Task: estimate the HSE06 (relaxed in HSE06) result for oxygen vacancy in amorphous mixed Ga–Zn oxide, metal ratio Ga:Zn = 2:1 (168-atom supercell, sample 3, EF at the CBM, referenced to ½O₂) (remark: a learned potential made the glass; not checked against measurements).
Answer: formation energy of the most stable site plus percolation barrier for migration, charge +2 4.98 eV

Task: estimate the rev-vdW-DF2 result for *WCl₆ → *WCl₅ + *Cl over W(110) (remark: this method puts whole depositions too far uphill).
Answer: reaction energy E_rxn, non-interacting separate adsorbates -3.97 eV

Q: What does CCSD(T)//ωB97X-D3(BJ) give for the gas-phase dissociative ionization e⁻ + tBuCHO → CH3C(CH2)(CH3)CHO⁺ (rearranged) + H + 2 e⁻ (parent molecule: 2,2-dimethylpropanal)?
A: The Eth (thermochemical, 0 K) is 11.18 eV.

Q: What does r2SCAN meta-GGA give for the Σ33 (714)[11-2] symmetric tilt grain boundary in rock-salt TiN (remark: not checked against measurements)?
A: The separation work with plain, relaxed crystal surfaces as the final state is 2.75 J/m^2 and the work of cohesion of the perfect crystal across the grain-boundary planes is 5.16 J/m^2.